rev-vdW-DF2 predicts that the sublimation of Os3(CO)12 (P21/c phase, molecular solid, 4 formula units in each primitive cell) (remark: this method missed its lab check on differences between like compounds) has a change in zero-point energy on sublimation of -5.8 kJ/mol. HSE06 on r²SCAN geometries gives an O atom (bonded to 2 Ga and 1 Zn at 1.83 to 1.92 Å) in low-density amorphous InGaZnO4 (5.53 g/cm³) (defect-free, melt-quenched sample 2) (remark: such values missed their lab check; a learned potential made the glass) a quadrupole coupling C_Q of ¹⁷O of 6.15 MHz. r²SCAN on HSE06 geometries gives a P_{Si}-O_{N} pair in beta-Si3N4 (space group No. 176) (charge +1, spin 1/2, on the N site with 3 Si at a mean 1.73 Å, about Cs symmetry, nucleus: N with 1 P at 1.66 Å and 2 Si at 1.78 to 1.79 Å, 1.66 Å from the atom with the most spin, mean of 2 alike) (remark: this charge is never the stable one) a quadrupole coupling eQVzz/h of ¹⁴N of -2.65 MHz and a net spin on the atom (in its Voronoi cell) of 0.098 electrons. scalar-relativistic r²SCAN predicts that the argon–iodine neutral-atom pair in isolation (lowest-energy state found, classical scattering from the repulsive branch, I incident on Ar at rest, as a function of laboratory energy) (remark: not checked against measurements) has a nuclear stopping cross section (at 418 eV) of 755 eV Å², a nuclear stopping cross section (at 1253 eV) of 1330 eV Å², a nuclear stopping cross section (at 4177 eV) of 2180 eV Å² and a nuclear stopping cross section (at 12530 eV) of 3160 eV Å². r²SCAN + T-matrix and Boltzmann transport gives the B_{i} defect in B3 AlAs (charge state +1, free-carrier scattering neglected, defect concentration 1 × 10²⁰ cm⁻³, T = 300 K, RTA) (remark: this method missed its lab check on dopants that give free carriers; the defect's scattering is probably a little low) a phonon frequency (below which 50% of the heat is carried) of 2.4 THz and a phonon mean free path (below which 50% of the heat is carried) of 120 nm. r²SCAN + a Boltzmann size-effect model gives CrB-type ZrAl (space group Cmcm) ((100) top surface, current along [001], single crystal with fully diffuse surfaces) (remark: not checked against measurements; its bulk resistivity comes from a calculation that missed its lab check) a square-wire resistivity at 295 K (5 nm wide) of 70.4 μΩ cm, a square-wire resistivity at 295 K (10 nm wide) of 56.6 μΩ cm and a square-wire resistivity at 295 K (20 nm wide) of 49.3 μΩ cm. r²SCAN+rVV10 gives the reaction CH3* + H* → CH4(g) (recombinative desorption) at two top atoms that surface each other across a trough (Ge-CH3 and Ge-H) on H/Si(110) surface, H-covered everywhere but the reaction site (surface cell area 1.25 nm²) (remark: this method missed its lab check on barriers; a state with two lone dangling bonds may have a lower, spin-polarized form) an activation barrier (from the start of the path) of 2.40 eV and a reverse barrier (from the adsorbed products) of 1.18 eV. HSE06-D3(BJ)//r²SCAN+rVV10 gives the etch step *Al + *OH + HF(g) + HF(g) → *Al-F + HF(g) + H2O(g) (HF turning OH into H2O, with a second HF as the proton's relay) on amorphous Al2O3 surface with 7.2 OH nm⁻² (surface unit cell of 1.11 nm²) (remark: not checked against measurements; one patch of a glass that a learned potential made; the surface is metastable, as it has a lower form) a reaction energy (from the separated reactants to the separated products) of -0.62 eV, a reaction energy (from the separated reactants to the separated products, at the best site found) of -0.68 eV, a reaction energy (from the separated reactants to the adsorbed products, before desorption) of -1.59 eV and a desorption energy of both gaseous products of 0.97 eV. r2SCAN predicts that Ge (space group No. 227) ((111)[1-10] shear loading, all other σij = 0) has a true shear stress (at 1.4% shear strain) of 0.65 GPa, a true shear stress (at 3.5% shear strain) of 1.63 GPa, a true shear stress (at 7% shear strain) of 3.17 GPa, a true shear stress (at 10.5% shear strain) of 4.56 GPa, a true shear stress (at 14% shear strain) of 5.65 GPa and a true shear stress (at 17.5% shear strain) of 6.39 GPa. CCSD(T)//ωB97X-D3(BJ) predicts that gaseous VO (name: vanadium monoxide) has an adiabatic ionization energy of 7.28 eV. r²SCAN+rVV10 on rescaled rev-vdW-DF2 geometries gives one germanium atom incorporated in MnP-type RhSi at the rhodium lattice site 0.8 Å below the (011) surface terminated by silicon (Ge relaxes to an off-site position, axes chosen so that b < a < c) (remark: the same calculation in rev-vdW-DF2 missed its lab check on pure metals; metastable, as the impurity lies lower away from the site) a substitution energy (Ge taken from solid Ge, Rh returned to solid Rh) of 2.05 eV. PBE0-D3(BJ)//ωB97X-D3(BJ) gives the gas-phase protolysis Rh(acac)(cod) + HCOOH → Rh(HCOO)(cod) + Hacac (Hacac: acetylacetone (enol), acac: acetylacetonate, cod: 1,5-cyclooctadiene) (remark: the same calculation in ωB97M-V missed its lab check on activation energies; the saddle lies below the separated products) an activation enthalpy at 298 K (from separated reactants, singlet path) of -16.4 kJ/mol. B2GP-PLYP-D3(BJ)//ωB97X-D3(BJ) gives the gas-phase DEA channel RhF2(OH) + e⁻ → RhF2 + OH⁻ (remark: not checked against measurements) a thermochemical threshold energy at 0 K of 0.27 eV. PBE0-D3(BJ)/SMD//B3LYP-D4 predicts that the conversion of CH3COOH and Si(CH3)3(OSiH3) to Si(CH3)3(OC(O)(CH3)) and SiH3(OH) in aqueous medium (un-ionized molecules at 1 M in pure water, without explicit solvation) (remark: checked against only a few measurements) has a Gibbs energy of reaction at 25 °C of 20.6 kJ/mol. ωB97M-V//ωB97X-D3(BJ) predicts that the gas-phase dissociative electron attachment e⁻ + Nb(NEt2) → Nb + NEt2⁻ (remark: not checked against measurements) has a thermochemical threshold energy at 0 K of 2.63 eV. LC-ωPBE-D3(BJ)/SMD//B3LYP-D4 with no outer waters and a literature proton hydration energy gives the aqueous half-reaction [Cu(S2O3)(H2O)3] + e⁻ ⇌ [Cu(S2O3)(H2O)3]⁻ (ligand, in any protonation state: thiosulfate) (remark: the same calculation in ωB97M-V/SMD missed its lab check; the method's mean absolute error on like measurements is 0.44 V) a standard reduction potential vs SHE of 0.49 V. CCSD(T)//ωB97X-D3(BJ) gives dissociative electron ionisation of an isolated SbH2(SH) molecule into SbH2⁺, neutral SH and 2 outgoing electrons (remark: not checked against measurements) a thermochemical threshold energy at 0 K of 11.06 eV. LDA predicts that tetragonal (P42/nmc) Hf0.5Zr0.5O2 with Ca on 6.25% of the cation sites and compensating vacancies on 3.12% of the O sites (clamped to the polar phase's (001) plane at -2% biaxial strain, in its own lowest orientation, one quasi-random Hf15Zr15Ca2O62 cell) (remark: the same calculation in r2SCAN+rVV10 missed its lab check; the tetragonal cell is distorted, and is tetragonal only on average) has a mean static permittivity (at fixed strain) of 28.6, a static permittivity normal to the film (at fixed strain, with its fourfold axis along the film's normal) of 24.4, a lowest principal static permittivity (at fixed strain) of 23.7, a middle principal static permittivity (at fixed strain) of 26.1 and a highest principal static permittivity (at fixed strain) of 35.9. r²SCAN on PBEsol geometries gives Mg on Rh's site at the 1/2⟨110⟩ edge dislocation in Rh (space group Fm-3m) (Burgers vector 1/2⟨110⟩, line along ⟨112⟩, glide plane (111), one defect per 9.3 Å of line) (remark: this method missed its lab check in other metals) a binding energy to the dislocation (positive if they attract) of 0.49 eV. HSE06 on r²SCAN geometries gives an O atom (bonded to 2 Ga and 1 Zn; 3.98 Å from the defect) at an O vacancy holding one H (charge -1; as H on metal; the missing O was bonded to 3 Ga; nearest metals In at 1.6 Å, Zn at 1.7 Å, In at 2.6 Å, Ga at 2.7 Å and Zn at 3.9 Å) in amorphous In-Ga-Zn oxide (In:Ga:Zn = 1:2:1) (remark: such values missed their lab check; a learned potential made the glass; metals trap two of the electrons, and in HSE06 such forms are almost never as stable as charge +1) a quadrupole coupling C_Q of ¹⁷O of 5.97 MHz. r²SCAN+rVV10 gives the etch step *AlCl2 + HCl(g) → *AlCl2-Cl + H (on 1 N) (HCl splitting its H-Cl bond; once the site has reacted with 2 HCl) on clean AlN(10-10) (0.93 nm² supercell) (remark: the reference surface relaxed to a lower form; the saddle covers only a later part of the step; the site starts with other ligands than the equation's) a Al-Cl distance at the transition state (a bond that the reaction forms) of 2.49 Å and a Cl-H distance at the transition state (a bond that the reaction breaks) of 2.98 Å. HSE06 on r²SCAN geometries predicts that 4H-SiC (space group P6₃mc) in which Sn replaces 6.25% of the Si atoms (3.0×10²¹ cm⁻³) (neutral dopant in a periodic supercell, hexagonal site with 4 C neighbors, undoped r2SCAN lattice parameters, 3m site symmetry, without SOC) (remark: not checked against measurements; another form is close in energy, and other methods may prefer it) has a shift on doping of the fourth-lowest level into which the conduction band edge splits of 0.332 eV and a spectral weight of the fourth-lowest level into which the conduction band edge splits of 9 %. optB88-vdW//rev-vdW-DF2 gives the decomposition of surface-bound CH2CHC to surface-bound CHCHC and hydrogen adatom on Ru(0001) (remark: not checked against measurements) a reaction energy (each species adsorbed separately) of -0.18 eV. ωB97X-D3(BJ) gives TS(SiCl(CH3)3 + SiH4 → CH3SiCl(CH3)SiH3 + CH4, gas-phase silylation) (reaction path with spin multiplicity 1) a Si-C distance (breaking bond) of 2.16 Å, a Si-C Mayer bond order (breaking bond) of 0.64, a H-Si distance (breaking bond) of 1.79 Å, a H-Si Mayer bond order (breaking bond) of 0.34, a Si-Si distance (forming bond) of 2.58 Å and a Si-Si Mayer bond order (forming bond) of 0.51.